First-principles data

Crystal; Space group; System; Method; Result; experimental value
Ba2Mg4Sb3As; Cm; -; PET-OMAD-S (machine-learned potential); "transverse elastic wave velocity in the polycrystal 2.375 km s⁻¹; θD^el 251.3 K"; -
Li-Mg compound Li5Mg3; Cmmm, no. 65; -; PBE; "transverse elastic wave velocity in the polycrystal 3.113 km s⁻¹; θD^el 379.8 K"; -
zinc telluride ZnTe; -; +1% isotropic strain within the (111) plane; PBEsol; "transverse elastic wave velocity in the polycrystal 2.059 km s⁻¹; θD^el 224.4 K"; unstrained ZnTe (zincblende, F-43m): Debye temperature = 223 K (from elastic constants, low-temperature limit)
B2AsSb; R3m, no. 160; -; PBEsol; "transverse elastic wave velocity in the polycrystal 4.192 km s⁻¹; θD^el 548.3 K"; -
Sr4SeO3; Pm-3m, no. 221; -; PBE; "transverse elastic wave velocity in the polycrystal 3.053 km s⁻¹; θD^el 360.6 K"; -
Cu4ICl3; P-43m; -; PET-OMAD-S (machine-learned potential); "transverse elastic wave velocity in the polycrystal 1.542 km s⁻¹; θD^el 190.6 K"; -
zirconium tantalum carbide ZrTa3C4; Pm-3m, no. 221; -; PBEsol; "transverse elastic wave velocity in the polycrystal 4.250 km s⁻¹; θD^el 622.7 K"; -
Ga2AsN; P-4m2, no. 115; -; PBEsol; "transverse elastic wave velocity in the polycrystal 2.932 km s⁻¹; θD^el 383.5 K"; -
Mg2SiGeO6; R3; -; PET-OMAD-S (machine-learned potential); "transverse elastic wave velocity in the polycrystal 4.959 km s⁻¹; θD^el 779.5 K"; -
AlBAs2; P-4m2, no. 115; -; PBEsol; "transverse elastic wave velocity in the polycrystal 3.782 km s⁻¹; θD^el 476.5 K"; -
ordered Mg2Si0.25Ge0.75; Pm-3m, no. 221; -; PET-OMAD-S (machine-learned potential); "transverse elastic wave velocity in the polycrystal 3.607 km s⁻¹; θD^el 427.5 K"; -
alpha-MgH2; P4_2/mnm, no. 136; -0.5% uniaxial deformation along [110]; PBEsol; "transverse elastic wave velocity in the polycrystal 4.737 km s⁻¹; θD^el 726.5 K"; -
calcium lead selenide Ca3PbSe4; Pm-3m, no. 221; -; PBEsol; "transverse elastic wave velocity in the polycrystal 2.491 km s⁻¹; θD^el 277.0 K"; -
Hg3PbF8; Pm-3m; -; LDA; "transverse elastic wave velocity in the polycrystal 1.565 km s⁻¹; θD^el 218.2 K"; -
Rb4ClF3; Pm-3m, no. 221; -; PET-OMAD-S (machine-learned potential); "transverse elastic wave velocity in the polycrystal 1.895 km s⁻¹; θD^el 211.0 K"; -
lanthanum yttrium niobium oxide LaYNb2O8; C2, no. 5; -; PBEsol; "transverse elastic wave velocity in the polycrystal 3.235 km s⁻¹; θD^el 460.5 K; hole effective mass (harmonic mean over directions) 1.759 mₑ"; -